Computed values

HSE gives the neutral N vacancy in Ga4InNAs4 (R3m, #160) (supercell of 40 atoms) a theoretical energy gap between occupied and unoccupied states of 0.000 eV.
GGA-PBEsol predicts that a Hg-for-In substitution in AlInB4N6 (P3m1, #156) (on 1 of 4 sublattice sites) has a theoretical energy gap between occupied and unoccupied states of 0.000 eV.